Simulation summary

Calculations on Nb3Zr4AuLi12Te8O48 (P1, no. 1) with r2SCANh yield a V/N of 10.9 Å3/atom. With r2SCAN+D4, we obtain for Ta4LiSe8 (C2/m, no. 12) (no spin) a V/N of 21.2 Å3/atom. Calculations on Rh2Ge3Te3 (R-3) with r2SCAN+rVV10 yield a mass density of 7.45 g/cm³, an energy relative to competing phases of -7 meV per atom and an energy of cohesion of 4.34 eV atom⁻¹. With r2SCAN, we obtain for the (331) surface of Pd2MnLi (Fm-3m, no. 225) an E_vac − EF of 3.84 eV. With r2SCAN+rVV10, we obtain for HgMg2S3 (Cmc21, no. 36) a V/N of 23.5 Å3/atom. Calculations on Ni4CrW3B4 (Pmn21, no. 31) with r2SCAN yield a V/N of 10.0 Å3/atom. With r2SCAN, we obtain for AlMo3B8 (P6/mmm, no. 191) a mass density of 6.38 g/cm³, an energy of cohesion of 6.07 eV atom⁻¹ and a D(EF) of 0.326 per eV per atom. Calculations on the (111) surface of Ba4La2Cu4Ta2O17 (P4/mmm) with r2SCAN yield a surface energy γ of 1.15 J/m². With r2SCAN+rVV10, we obtain for Cs3SiF7 (P4/mbm, no. 127) a bulk modulus K of 32 GPa. Calculations on Bi12CaSr3 (Im-3m, no. 229) with r2SCAN+rVV10 yield a magnetic moment per atom of 0.00 μB/atom. Calculations on the (001) surface of Ga4ZnCo2Ge (Cmm2, no. 35) (no spin) with r2SCAN+rVV10 yield a surface energy γ of 1.33 J/m². Calculations on MgLi3Cs4SbTe3 (C2/m, no. 12) with HSE06+D3 yield a calculated direct band gap of 2.26 eV, a calculated fundamental gap including spin–orbit effects of 1.99 eV, a mass density of 4.59 g/cm³ and an energy relative to competing phases of 22 meV per atom. Calculations on Nb4Bi5AgO18 (Pmc21, no. 26) with HSE06 yield a calculated direct band gap of 2.79 eV, a calculated fundamental gap including spin–orbit effects of 2.76 eV, a mass density of 7.72 g/cm³ and an energy relative to competing phases of 23 meV per atom. With r2SCANh, we obtain for InAg23BAs7S32 (Cm, no. 8) a mass density of 4.86 g/cm³. With r2SCAN, we obtain for Al5ZnIr6 (Cmmm, no. 65) a magnetic moment per atom of 0.00 μB/atom. Calculations on GdZn2CoN16H32Cl8 (P2/m) with r2SCAN+rVV10 yield a V/N of 9.6 Å3/atom. With r2SCAN, we obtain for PdSbO4 (P21212, no. 18) a maximum local magnetic moment of 0.51 μB, a saturation magnetization of 0.00 T and an energy change from FM to the most stable non-FM ordering of -31 meV per magnetic atom. With r2SCAN, we obtain for a neutral missing O atom in Al4La3SrO12 (P4/mmm, no. 123) (O-rich) a defect formation enthalpy ΔHf of 0.28 eV. With r2SCAN+rVV10, we obtain for Ga2Cu2Te3S (C2, no. 5) an elastic shear modulus of 30 GPa and an elastic modulus (E) of 79 GPa. Calculations on chalcopyrite CuBTe2 with HSE06+D3 yield a magnetic moment per atom of 0.00 μB/atom. Calculations on the (10-10) surface of Sr2Th3CSb3 (P63/mcm) with r2SCAN yield a surface energy γ of 0.74 J/m². With r2SCAN, we obtain for Ta2BaO6 (P4/mmm, no. 123) a formation energy per atom of -3.23 eV atom⁻¹. Calculations on SrAl2C2 (P-3m1) with r2SCANh yield a calculated direct band gap of 2.20 eV, a calculated fundamental gap including spin–orbit effects of 1.20 eV, a mass density of 3.91 g/cm³ and an energy relative to competing phases of -5 meV per atom. Calculations on Ti8La7Sb8AsO48 (P3, no. 143) with HSE06 yield a mass density of 5.40 g/cm³ and an energy relative to competing phases of 31 meV per atom.